| Formula | Symmetry | Case | Method | Remark | Result |
|---|---|---|---|---|---|
| reaction Ni(iPr-dad)2* → Ni(CH3CH(CH3)NCHCHNC(CH3)CH3)(iPr-dad)* + H* on Al/Ni-terminated NiAl(110) precovered with 7.3 CH3 per nm² | - | 1.64 nm² cell, iPr-dad: 1,4-diisopropyl-1,4-diazabutadiene | harmonic transition-state theory on RPBE//rev-vdW-DF2 | the barrier may be too high, as the path starts above the reactants' lowest state; may be too fast, as any rise to the separated fragments isn't counted | log10(reaction probability per collision from the gas) at 300 °C, site blocking by the layer ignored -32.1 |
| niobium | - | Be<sub>Nb</sub> | DFT-PBEsol | this method missed its lab check | one third of the trace of the isotropic elastic dipole tensor, Tr(P)/3 (positive if the defect expands the lattice) -8.0 eV |
| reaction Ru(C2H5)Cp(CO)2* + O* → Ru(C2H5)Cp(CO)* + CO2* on Ru(10-11) | - | - | RPBE//rev-vdW-DF2 | this method puts whole depositions too far uphill; a bond is so stretched that an adsorbate may be little more than its pieces | Δ<sub>r</sub>E for separately adsorbed species 0.00 eV |
| Si<sub>0.5</sub>Ge<sub>0.5</sub>(100) passivated with OH on the Si end and H on the Ge end of every dimer, switching sides from one dimer to the next in the row | - | C atom (in C5H2F6O2; bonded to O and 2 C) of reacted hexafluoroacetylacetone (enol) (inserted into a surface Ge-Si bond), at a coverage of 0.82/nm² | HSE06 ΔSCF on r2SCAN+rVV10 geometries | its lab check passed, but had no case like this; one random arrangement of the alloy; other products may be lower; less sure, as electrons probably drifted into a level that the hole pulls down | E<sub>B</sub>(C 1s) (adsorbate-free surface E<sub>vac</sub> = 0, calibrated to one experimental line) 291.19 eV |
| diamond(111), with one H on each top C atom, after replacing 13.7 H per nm² by Cl | - | removal of one surface atom as CCl4(g), periodic surface cell, 0.88 nm² in area | RPBE//r2SCAN+rVV10 | not checked against measurements; an upper bound; its electronic state is in doubt; this coverage is unstable against its neighbours, or a lower structure was missed | ΔE<sub>removal</sub> at the most favorable site found, with any ligands drawn from the surface -1.50 eV |
| TaCl<sub>5</sub>* + H* → TaCl<sub>4</sub>* + HCl* on TaSi<sub>2</sub>(10-12) (Si termination, precovered with 13.8 H per nm²) | - | slab area 1.53 × 10⁻¹⁴ cm² per cell | harmonic transition-state theory on RPBE//rev-vdW-DF2 | the surface itself rearranges; the layer rearranges into a higher form than its reference, and a lower one may exist; the barrier may be too low, as DFT didn't follow the whole path; DFT didn't follow the whole path; may be too fast, as any rise to the separated fragments isn't counted | log10 of the forward rate constant in site⁻¹ s⁻¹ at 200 °C and unit coverages -9.0; log10 of the forward rate constant in site⁻¹ s⁻¹ at 300 °C and unit coverages -5.1; log10 of the forward rate constant in site⁻¹ s⁻¹ at 400 °C and unit coverages -2.3 |
| aluminum nitride | - | (Ge<sub>Al</sub>–V<sub>N</sub>) defect complex, μ<sub>tot</sub>(q = +2) = 0 μB, μ<sub>tot</sub>(q = +1) = 1 μB | DFT (r2SCAN) | - | mass-weighted displacement ΔQ between charge states +2 and +1 2.64 amu^½ Å; ΔR<sub>max</sub> between charge states +2 and +1 0.35 Å |
| bare w-ZnO(10-10) | - | Cl atom (in ClF2; bonded to 2 F, and to O of the surface) of reacted ClF3 (split into ClF2 (on O and Zn) and F (on Zn)), at a coverage of 0.75/nm² | HSE06 ΔSCF on r2SCAN+rVV10 geometries | not checked against measurements; other products may be lower; less sure, as electrons probably drifted into a level that the hole pulls down; functionals disagree widely | E<sub>B</sub>(Cl 2p3/2) − E<sub>B</sub>(Cl 2p3/2 of Cl bonded to 3 F in gas-phase ClF<sub>3</sub>) -3.72 eV |
| otherwise H-passivated (110) surface of Si | - | band of the bend of SiH bonded to three Si (4 modes per cell) beside the reacting site before the step Ga(CH3)3(g) → Ga(CH3)2* + CH3* (at two bonded surface atoms (bare Si and bare Si)), computational cell 1.3 nm² in area | DFT-PBEsol | not checked against measurements | IR intensity per cell with the field normal to the surface 1.3 km/mol |
| TaN | P-6m2 | Sc on Ta's site, rich limits set by the pure elements or spontaneous vacancies, ignoring other compounds | optB86b-vdW on r2SCAN geometries | not checked against measurements | heat of solution of bulk scandium at the Ta-rich limit -0.18 eV; heat of solution of bulk scandium at the N-rich limit -2.85 eV |
| a single Co adatom on Cu(100) with Au in a quarter of its top layer | - | - | DFT-PBEsol | not checked against measurements; the added element's arrangement is assumed | adatom migration barrier for hopping in the most favorable direction 0.803 eV |
| alpha-Al2O3 | R-3c | Hf on Al's site next to Zn on Al's site, charge +1, spin 1/2, about C1 symmetry, nucleus: Zn with 6 O at 1.91 to 2.19 Å, part of the defect, 1.95 Å from the atom with the most spin | r2SCAN on HSE06 geometries | HSE06, which gave the structure, may spread the hole too far | C<sub>Q</sub>(⁶⁷Zn) 34.1 MHz; spin-up minus spin-down electron count in the atom's Voronoi cell 0.119 electrons |
| tetragonal ordered In<sub>0.5</sub>Al<sub>0.5</sub>P | P-4m2, #115 | Mo<sub>Al</sub>, μ<sub>i</sub> = μ<sub>i</sub>(pure element) for every species | rev-vdW-DF2 with HSE06 band edges | not checked against measurements | ΔH<sub>f</sub> (E<sub>F</sub> = E<sub>VBM</sub> + E<sub>g</sub>/2) 3.03 eV; q minimizing the formation energy E<sub>f</sub>(q) at E<sub>F</sub> = E<sub>g</sub>/2 above the VBM 0.00 e |
| elementary step CH<sub>3</sub>C(CH<sub>3</sub>)CH<sub>3</sub>* → CH<sub>3</sub>C(CH<sub>2</sub>)CH<sub>3</sub>* + H* on the Si termination of tetragonal WSi<sub>2</sub>(112) at 7.2 nm⁻² N precoverage | - | slab area 1.24 × 10⁻¹⁴ cm² per cell | r2SCAN+rVV10//rev-vdW-DF2 | not checked against measurements; the surface itself rearranges | Δ<sub>r</sub>E for separately adsorbed species 0.36 eV |
| activated complex for carbon diffusion into the silicon-terminated (021) face of ZrSi<sub>2</sub> | - | axes c < a < b, 1.6 C atoms/nm², between its most stable site up to 2.58 Å deep and that 2.58 to 5.16 Å deep | rev-vdW-DF2 | - | height of the carbon atom over the uppermost atoms of the pristine surface -3.78 Å; r(C–nearest Si) 1.82 Å; r(C–nearest Zr) 2.19 Å; net Bader charge of C -2.11 e |
| trigonal divanadium nitride | P-31m, #162 | Fe<sub>V</sub>, rich limits from the elemental reference phases or the onset of spontaneous vacancy formation, neglecting secondary compound phases | RPBE on r2SCAN geometries | not checked against measurements | heat of solution of bulk iron at the V-rich limit 1.64 eV; heat of solution of bulk iron at the N-rich limit 0.36 eV |
| gallium antimonide | - | Hf<sub>Ga</sub>, q = +1, defect density 1×10²⁰ cm⁻³, without phonon-carrier scattering | r2SCAN + T-matrix and Boltzmann transport | this method missed its lab check on dopants that give free carriers; the defect's scattering is probably a little low | mode-averaged phonon-defect scattering rate at 0.5 THz with only the interatomic force constants (IFCs) perturbed 0.24 ns⁻¹; mode-averaged phonon-defect scattering rate at 1 THz with only the interatomic force constants (IFCs) perturbed 6.8 ns⁻¹; mode-averaged phonon-defect scattering rate at 1.5 THz with only the interatomic force constants (IFCs) perturbed 79 ns⁻¹; mode-averaged phonon-defect scattering rate at 2 THz with only the interatomic force constants (IFCs) perturbed 48 ns⁻¹; mode-averaged phonon-defect scattering rate at 3 THz with only the interatomic force constants (IFCs) perturbed 4.9 ns⁻¹ |
| c-boron nitride | - | Fe<sub>B</sub>, defect charge -2, spin magnetic moment 3 μ<sub>B</sub> | DFT-PBEsol | from a small supercell, whose images affect the defect strongly | separation between the iron atom and each of its 4 nearest nitrogen atoms 1.82 Å; Fe–N bond-stretching force constant (4 nearest N neighbours) 19.1 eV/Å² |
| near-interface H interstitial in Si<sub>3</sub>N<sub>4</sub>/Si(001) | - | depth of 0.4 Å in amorphous Si<sub>3</sub>N<sub>4</sub> from interface 1, 1 N neighbor(s) in charge state +1, 1 Si neighbor(s) in charge state -1 | TASK | one site in one model; its depth differs with its charge; the same calculation in HSE06 missed its lab check | Fermi energy relative to the Si VBM at which charge states +1 and -1 are equally stable 0.66 eV |
| F diffusion along the Σ7 (321)[-111] symmetric tilt grain boundary in bcc Mo | - | - | RPBE | the same calculation in r2SCAN missed its lab check | substitutional F energy relative to the most stable F site there 0.76 eV; energy difference between interstitial F and the most stable state of F there 0.00 eV |
| near-interface Mo vacancy in the amorphous HfO<sub>2</sub>/monolayer MoS<sub>2</sub> stack | - | 3.0 Å inside the 1L-MoS<sub>2</sub> from interface 1, site with 6 bonds to S | HSE06+D3(BJ) | one site in one model; a metastable level; the carrier is trapped on other atoms nearby; not converged with the cell's size; this method missed its lab check | Franck–Condon level for the -1 → -2 charge change, measured up from the VBM of monolayer MoS<sub>2</sub> 1.68 eV; structural relaxation energy after vertical charging, q = -1 to q = -2 0.21 eV; Franck–Condon level for the -2 → -1 charge change, measured up from the VBM of monolayer MoS<sub>2</sub> 1.24 eV; structural relaxation energy after vertical charging, q = -2 to q = -1 0.23 eV; mass-weighted displacement ΔQ between charge states -1 and -2 2.1 amu^½ Å |
| InGaZnO<sub>4</sub> in a low-density amorphous state at 5.24 g/cm³ | - | O atom (neighbours Ga at 1.86 Å (which has 4 O), Ga at 2.02 Å (5 O), In at 2.24 Å (6 O), In at 2.37 Å (5 O); 3.37 Å from the defect) at an O vacancy (charge 0; the missing O was bonded to 2 Ga and 1 Zn; nearest metals Zn at 1.5 Å, Ga at 1.5 Å, Ga at 2.6 Å, In at 3.3 Å and In at 3.8 Å), smeared by 1 eV, energy axis anchored to the peak position measured for ZnO | r2SCAN with half a core hole | not checked against measurements; a learned potential made the glass; includes a lasting rearrangement of the glass | oxygen K-edge photoabsorption cross section at peak 1 of 3 0.90 Mb; cross section at the 2nd of 3 maxima in the O K-edge NEXAFS 0.95 Mb; photoabsorption cross-section σ at the 3rd of 3 O K-edge peaks 1.07 Mb |
| clean silver (111) surface | - | ordered monolayer of the alkyne C10H18 (R-C≡CH → RCC* + ½ H2, R = octyl) | rev-vdW-DF2 | this kind of calculation missed its lab check | energetically most favorable coverage on a per-molecule basis (out of 3.97, 4.63 and 5.56) 5.56 molecules/nm² |
| Al–C<sub>2</sub>H<sub>5</sub> scission step Al[MeC(NMe)2](C<sub>2</sub>H<sub>5</sub>)* → Al[MeC(NMe)2]* + C<sub>2</sub>H<sub>5</sub>* on RuAl(110) (Al/Ru-terminated) | - | Me-amd: N,N'-dimethylacetamidinate | RPBE//rev-vdW-DF2 | the top lies below the separated reactants or products | E<sub>a</sub> from the adsorbed reactant -0.12 eV |
| surface step Hf(N(CH<sub>3</sub>)<sub>2</sub>)4(NH<sub>3</sub>)* → Hf(N(CH<sub>3</sub>)<sub>2</sub>)4* + NH<sub>3</sub>*, HfN(100), Hf/N termination | - | - | r2SCAN+rVV10//rev-vdW-DF2 | this method puts whole depositions too far uphill | Δ<sub>r</sub>E for separately adsorbed species -0.75 eV |
| interstitially dissolved F in the subsurface region of NiSi(010) terminated by Ni and Si | - | axes b < a < c, weakest-bound atom of a 5.2 F atoms/nm² adlayer (3 per cell), rest left on the surface, most stable site 2.15–4.3 Å below the surface | rev-vdW-DF2 | - | ν<sub>min</sub>(F) (lowest of 3 modes, fixed host) 192 cm^-1; second lowest of the three F normal-mode frequencies in a rigid host 280 cm^-1; F vibrational frequency (highest of three modes, frozen lattice) 507 cm^-1 |
| CH<sub>3</sub>OH* → CH<sub>2</sub>OH* + H* on Ir(111) precovered with 9.7 O/nm² | - | slab area 1.03 × 10⁻¹⁴ cm² per cell | harmonic transition-state theory on RPBE//rev-vdW-DF2 | the layer rearranges into a higher form than its reference, and a lower one may exist; the barrier may be too high, as the path starts above the reactants' lowest state; the search may have missed a lower arrangement of the layer | log10 k<sub>b</sub> (s⁻¹ per site, unit coverages) at 300 °C 8.6 |
| WCl<sub>5</sub> adsorbate on the (010) face of fluorinated β-Ga<sub>2</sub>O<sub>3</sub>, 2.9 terminal F/nm² and 8.7 bridging F/nm² | - | molecularly adsorbed at 0.73 per nm² | RPBE-D3//r2SCAN+rVV10 | not checked against measurements; the surface is metastable, as it has a lower form; at best metastable, as a reacted form is lower in r2SCAN+rVV10; a bond of the surface opens | adsorption energy E<sub>ads</sub> (negative = exothermic) -1.55 eV |
| the gas-phase protolysis Ga(CH3)(OH)2 + H2O → Ga(OH)3 + CH4 | - | - | transition-state theory with Eckart tunneling on ωB97M-V//ωB97X-D3(BJ) | this method missed its lab check on rates | log₁₀ of the second-order rate constant (cm³ molecule⁻¹ s⁻¹) in the infinite-pressure limit at 100 °C -23.4; log₁₀ of the second-order rate constant (cm³ molecule⁻¹ s⁻¹) in the infinite-pressure limit at 200 °C -21.4; log₁₀ of the second-order rate constant (cm³ molecule⁻¹ s⁻¹) in the infinite-pressure limit at 300 °C -20.0; log₁₀ of the second-order rate constant (cm³ molecule⁻¹ s⁻¹) in the infinite-pressure limit at 400 °C -19.0 |
| nickel | - | (W<sub>Ni</sub>–V<sub>Ni</sub>) defect complex, most stable configuration on the diffusion path | RPBE | - | solute local moment -0.2 μ_B; ΔM<sub>tot</sub> (defective minus pristine cell) -5.2 μ_B |
| gaseous AlCl2(NHMe) | - | name: dichloro(methylamido)aluminium | binary-encounter-Bethe (BEB) theory on G0W0 levels//ωB97X-D3(BJ) | this method missed its lab check | maximum total ionisation cross section by electron impact 14.8 Å² |
| luzonite Ga<sub>0.75</sub>Al<sub>0.25</sub>As | P-43m, #215 | P<sub>Al</sub>, ordered compound, μ<sub>i</sub> set to the pure elements | rev-vdW-DF2 with HSE06 band edges | not checked against measurements | ΔH<sub>f</sub> (E<sub>F</sub> = E<sub>VBM</sub> + E<sub>g</sub>/2) 2.71 eV; q minimizing the formation energy E<sub>f</sub>(q) at E<sub>F</sub> = E<sub>g</sub>/2 above the VBM 1 e |